* diffusion of the Si vacancy along the (114)[1-10] symmetric tilt grain boundary in C11b WSi2: RPBE (remark: not checked against measurements) ΔE_seg (reference: same defect in bulk WSi2, negative = segregation favored) -1.89 eV
* diffusion of the Si vacancy along the coincidence interface of tetragonal WSi2(110) with Ti-terminated TiN(111), matched at 4:9 surface cells, rotated by 0.2°, TiN strained by 1.2% and 0.4%: r²SCAN (remark: this method missed its lab check; an idealized interface) ΔE_seg (reference: same defect in bulk WSi2, negative = segregation favored) -1.14 eV
* diffusion of the Si vacancy along the coincidence interface of tetragonal WSi2(110) with Si-terminated 3C-SiC(111), matched at 4:9 surface cells, rotated by 0.2°, SiC strained by -1.7% and -2.5%: r²SCAN (remark: this method missed its lab check; an idealized interface) ΔE_seg (reference: same defect in bulk WSi2, negative = segregation favored) -0.40 eV